First-principles data

Within r2SCAN+rVV10, SmAuSb₂ (space group P4/nmm) is found to have a gold electric field gradient (V_zz) of -1.27 ×10²¹ V/m², an asymmetry parameter of the electric field gradient at Au of 0.00, a modulus of the gold nuclear quadrupole coupling e²Qq/h of 16.8 MHz and a highest ν_NQR(Au) of 8.40 MHz.

La₃Zn₂ (space group I4/mmm) was studied in r2SCAN, where its zinc electric field gradient (V_zz) equals -0.21 ×10²¹ V/m², its modulus of the zinc nuclear quadrupole coupling e²Qq/h equals 0.615 MHz and its highest ν_NQR(Zn) equals 0.185 MHz.

Mg4Rh5Ir (space group P4/mmm) was studied in r2SCAN, where its iridium electric field gradient (V_zz) equals -12.8 ×10²¹ V/m², its asymmetry parameter of the electric field gradient at Ir equals 0.00, its modulus of the iridium nuclear quadrupole coupling e²Qq/h equals 252 MHz and its highest ν_NQR(Ir) equals 126 MHz.

Within r2SCAN, Y₂AuAl₃ (space group Cm) is found to have a gold electric field gradient (V_zz) of 12.7 ×10²¹ V/m², an asymmetry parameter of the electric field gradient at Au of 0.84, a modulus of the gold nuclear quadrupole coupling e²Qq/h of 168 MHz and a highest ν_NQR(Au) of 93.2 MHz.

Within r2SCAN, Pd₄PtSn (space group Cmmm) is found to have a platinum electric field gradient (V_zz) of -13.4 ×10²¹ V/m² and an asymmetry parameter of the electric field gradient at Pt of 0.26.

Within r2SCAN, CaY₃Pt₄ (space group I4/mmm) is found to have a platinum electric field gradient (V_zz) of 1.66 ×10²¹ V/m² and an asymmetry parameter of the electric field gradient at Pt of 0.08.

PtSn4-type IrSn₄ was studied in r2SCAN, where its iridium electric field gradient (V_zz) equals 6.95 ×10²¹ V/m², its asymmetry parameter of the electric field gradient at Ir equals 0.28, its modulus of the iridium nuclear quadrupole coupling e²Qq/h equals 137 MHz and its highest ν_NQR(Ir) equals 69.5 MHz.

Within r2SCAN, YbPt₂Si₂ (space group I4/mmm) is found to have a platinum electric field gradient (V_zz) of -5.00 ×10²¹ V/m², an asymmetry parameter of the electric field gradient at Pt of 0.00 and a silicon electric field gradient (V_zz) of 0.28 ×10²¹ V/m².